First-principles data

Q: What does DFT-r2SCAN give for the (010) surface of Y7Pt2Se2 [Imm2] (15.1 Å film)?
A: The mean distance to the nearest neighbour is 2.847 Å, the distance between the film's outermost nuclei is 13.99 Å and the shortest distance between two atoms is 2.692 Å.

Q: What does DFT-HSE06 give for Mo substituting for V in Ti4VGe3 [C2/c] (1 in 4)?
A: The density of states within about 0.4 eV of the Fermi level is 0.469 states/eV per atom.

Task: estimate the DFT-r2SCAN result for KCsSb3 [Fmmm].
Answer: lattice constant a 9.234 Å, lattice constant b 10.94 Å and lattice constant c 17.72 Å

Task: estimate the DFT-HSE06 result for Au substituting for Ag (site 1 of 5) in Ag12AlSn3 [P4/mmm] (8.33% Au) (remark: doubtful).
Answer: density of states within about 0.4 eV of the Fermi level 0.239 states/eV per atom

Q: What does HSEsol give for a two-dimensional (2D) nanosheet of AsO2 [Pnma] (2-layer slab)?
A: The electron affinity is 4.6 eV.

Task: estimate the DFT-r2SCAN result for ZrGe2O6 [P-31m].
Answer: computed smallest direct gap 4.309 eV

Task: estimate the optB88-vdW result for BiHfMg [P4/nmm].
Answer: computed band gap 0.0 eV

Task: estimate the DFT-r2SCAN result for Ni4RhCoSi6 [I4/mmm].
Answer: density of states within about 0.4 eV of the Fermi level 0.469 states/eV per atom

Task: estimate the r²SCAN+rVV10 result for iron at the iridium position (Fe_Ir) (next to 8 Ir and 4 Rh) in RhIr6V [P4/mmm] (1/24 substitution).
Answer: density of states within about 0.4 eV of the Fermi level 0.851 states/eV per atom, spin polarisation near the Fermi level -1.06 %, net spin moment of the cell 4.209 μB and largest spin moment on one atom 3.239 μB

Q: What does SOGGA give for a (110)-oriented film of Cu2MnRb2Te4 (~8 Å thick, indexed on the ordered crystal's axes) (remark: doubtful)?
A: The density of states within about 0.2 eV of the Fermi level is 0.251 states/eV per atom and the spin polarisation near the Fermi level is 64.73 %.

Task: estimate the MS1 result for AlInPd4La2(10-10) surface [P-3m1] (3.9 Å thick) (remark: doubtful: it includes the strain energy of another functional's geometry).
Answer: surface energy 1.4 J/m²

Task: estimate the DFT-r2SCAN result for VTi3C3(001) surface [Cmcm] (8.6 Å thick).
Answer: surface energy 1.8 J/m²